Simulation summary

Ta3MoS8 [R3m]; r²SCAN+rVV10; density 6.47 g/cm³; cohesive energy 5.78 eV/atom; states at Fermi level 0.322 per eV per atom
Dy4As3S [I4/mmm]; r2SCAN; formation energy -1.98 eV/atom
orthorhombic InScTe<sub>3</sub> [Cmc2<sub>1</sub>]; r²SCAN+rVV10; formation energy -0.91 eV/atom
tetragonal IrCo<sub>8</sub> [I4/mmm], Os as a dilute alloying solute; r2SCAN; heat of solution of Os 0.85 eV; heat of solution of Os at saturation 0.99 eV; change of volume by one atom of Os -0.1 Å³